Computed values

Within rev-vdW-DF2, 6-atom Mo cluster supported on α-cristobalite SiO2(101) with a single-silanol density of 4.9 nm⁻² (lowest-lying isomer found, unreacted with the support) (remark: the same calculation in r2SCAN+rVV10 missed its lab check; may include a change of the surface itself; rests on an intact structure that is metastable against reacting with the surface) is found to have a cluster binding energy per atom vs. separated adatoms on the surface (positive = bound) of 3.56 eV, an E_detach (one atom to an isolated adatom) of 4.48 eV, a per-atom energy with the bulk metal as zero of 2.86 eV, an Eb/n relative to isolated gas-phase atoms (positive = bound) of 3.90 eV and an energy cost of dividing into two surface-bound clusters with 3 and 3 atoms of 5.90 eV.
Within PBEsol, a 3-atom Ta cluster on Ru(0001), with a full layer of H in fcc hollows (lowest form found, including any reaction with the surface) (remark: the same calculation in r2SCAN+rVV10 missed its lab check; it reacts with the surface, and a lower structure may well be missing) is found to have a cluster binding energy per atom vs. separated adatoms on the surface (positive = bound) of 1.08 eV, a per-atom energy with the bulk metal as zero of 0.69 eV and an Eb/n relative to isolated gas-phase atoms (positive = bound) of 8.24 eV.
Within PBEsol, Ir6 cluster adsorbed on the bare TiN(111) surface with Ti termination (lowest-lying isomer found, unreacted with the support) (remark: the same calculation in r2SCAN+rVV10 missed its lab check; includes a change of the slab's own moment; a larger cell may hold a lower, longer shape; the program warned about an electronic state; the slab's magnetism may be an artefact) is found to have a cluster binding energy per atom vs. separated adatoms on the surface (positive = bound) of 0.05 eV and an E_detach (one atom to an isolated adatom) of 0.01 eV.
Within RPBE, 2-atom tin cluster on the (110) surface of tantalum (lowest-lying isomer found, unreacted with the support) (remark: the same calculation in r2SCAN+rVV10 missed its lab check) is found to have a cluster binding energy per atom vs. separated adatoms on the surface (positive = bound) of 0.14 eV, an E_detach (one atom to an isolated adatom) of 0.27 eV and an Eb/n relative to isolated gas-phase atoms (positive = bound) of 3.72 eV.
Within PBEsol, a 3-atom Co cluster on Ti(0001) (lowest form found, unreacted with the surface) (remark: the same calculation in r2SCAN+rVV10 missed its lab check; includes a change of the slab's own moment; the program warned about an electronic state; the slab's magnetism may be an artefact; its magnetic state differs between methods) is found to have a cluster binding energy per atom vs. separated adatoms on the surface (positive = bound) of 0.03 eV, an E_detach (one atom to an isolated adatom) of 0.13 eV, a per-atom energy with the bulk metal as zero of 0.01 eV and an Eb/n relative to isolated gas-phase atoms (positive = bound) of 5.81 eV.
an adsorbed manganese cluster of 3 atoms on single-layer WSe2 (lowest-lying isomer found, unreacted with the support) was studied in r2SCAN+rVV10 (remark: this method missed its lab check), where its cluster binding energy per atom vs. separated adatoms on the surface (positive = bound) equals 0.77 eV, its E_detach (one atom to an isolated adatom) equals 1.42 eV and its Eb/n relative to isolated gas-phase atoms (positive = bound) equals 1.29 eV.
Within RPBE, a Rh cluster of 4 atoms on θ-TaN(0001) with the next N layer fully replaced by NH (lowest-lying isomer found, unreacted with the support) (remark: the same calculation in r2SCAN+rVV10 missed its lab check; rests on an intact structure that is metastable against reacting with the surface; an idealized termination) is found to have a cluster binding energy per atom vs. separated adatoms on the surface (positive = bound) of 1.66 eV, an E_detach (one atom to an isolated adatom) of 3.03 eV, a per-atom energy with the bulk metal as zero of 2.41 eV, an Eb/n relative to isolated gas-phase atoms (positive = bound) of 2.58 eV and an energy cost of dividing into two surface-bound clusters with 2 and 2 atoms of 3.67 eV.
Within rev-vdW-DF2, Sb_3/h-BN monolayer (lowest-lying isomer found, unreacted with the support) (remark: the same calculation in r2SCAN+rVV10 missed its lab check) is found to have a cluster binding energy per atom vs. separated adatoms on the surface (positive = bound) of 1.87 eV, an E_detach (one atom to an isolated adatom) of 2.33 eV and an Eb/n relative to isolated gas-phase atoms (positive = bound) of 2.04 eV.